{"compound": "In2GaAlO6", "space_group": "P-6m2", "system": "substitutional tin impurity at the indium site (Sn_In), 1 in 6", "method": "PBEsol", "ΔE_sub [eV]": 0.96}
{"compound": "Zn6S5Se", "space_group": "P3m1", "system": "P substituting for S (site 5 of 5), 1 in 20", "method": "PBEsol", "ΔE_sub [eV]": 2.33}